[RPBE] cluster of 3 Bi atoms on the bare RuAl(110) surface, prior to any reaction with the substrate (remark: the same calculation in r2SCAN+rVV10 missed its lab check; the heaped form may be barely stable, or a saddle): energy of the non-flat (heaped or upright) geometry referenced to the flat-lying geometry = 2.40 eV
[HSE06+D3(BJ)//r²SCAN+rVV10] Sb_2 cluster on α-cristobalite SiO₂(101) (2.4 OSiMe3/nm², 2.4 OH/nm²), prior to any reaction with the substrate (remark: the same calculation in r2SCAN+rVV10 missed its lab check; may include a change of the surface itself; an atom lies within the surface): energy of the non-flat (heaped or upright) geometry referenced to the flat-lying geometry = -0.15 eV
[GGA-PBEsol] 6-atom In cluster on the β-Si₃N₄(10-10) surface terminated by 4.5 NH₂ and 4.5 NH per nm², prior to any reaction with the substrate (remark: the same calculation in r2SCAN+rVV10 missed its lab check; the flat form may be barely stable, or a saddle; the flat form isn't level): energy of the non-flat (heaped or upright) geometry referenced to the flat-lying geometry = -1.33 eV
[GGA-PBEsol] Mn_5/θ-TaN(0001):NH (1 ML, on the next N sites), prior to any reaction with the substrate (remark: the same calculation in r2SCAN+rVV10 missed its lab check; rests on an intact structure that is metastable against reacting with the surface; an idealized termination; the flat form isn't level): energy of the non-flat (heaped or upright) geometry referenced to the flat-lying geometry = -1.77 eV
[HSE06+D3(BJ)//r²SCAN+rVV10] Re2 cluster on freestanding monolayer MoS₂ with one in 16 top S atoms missing, prior to any reaction with the substrate (remark: the same calculation in r2SCAN+rVV10 missed its lab check; only one of the forms has an atom in the vacancy; rests on an intact structure that is metastable against reacting with the surface; the flat form isn't level): energy of the non-flat (heaped or upright) geometry referenced to the flat-lying geometry = 2.71 eV
[HSE06+D3(BJ)//r²SCAN+rVV10] Pt_4 on clean rutile TiO₂(110), prior to any reaction with the substrate (remark: the same calculation in r2SCAN+rVV10 missed its lab check; depends on the slab's thickness): energy of the non-flat (heaped or upright) geometry referenced to the flat-lying geometry = -0.08 eV
[GGA-PBEsol] a 4-atom Mn cluster on bare TaC(100), unreacted with the surface (remark: the same calculation in r2SCAN+rVV10 missed its lab check): energy of the non-flat (heaped or upright) geometry referenced to the flat-lying geometry = 1.90 eV
[GGA-PBEsol] cluster of 3 Re atoms on the bare GaN(10-10) surface, prior to any reaction with the substrate (remark: the same calculation in r2SCAN+rVV10 missed its lab check): energy of the non-flat (heaped or upright) geometry referenced to the flat-lying geometry = 0.36 eV
[r²SCAN+rVV10 in VASP] Mg_4 cluster supported on a MoTe₂ monolayer, prior to any reaction with the substrate (remark: this method missed its lab check): energy of the non-flat (heaped or upright) geometry referenced to the flat-lying geometry = 0.01 eV
[GGA-PBEsol] In_6 cluster supported on a MoSe₂ monolayer, prior to any reaction with the substrate (remark: the same calculation in r2SCAN+rVV10 missed its lab check; a larger cell may hold a lower, longer shape): energy of the non-flat (heaped or upright) geometry referenced to the flat-lying geometry = -0.25 eV